With r2SCAN, we obtain for MgCdSeS (space group I41md, No. 109) an E_f of -1.11 eV per atom.
With PBEsol, we obtain for KFeI4 (space group P-4, No. 81) an E_f of -0.77 eV per atom.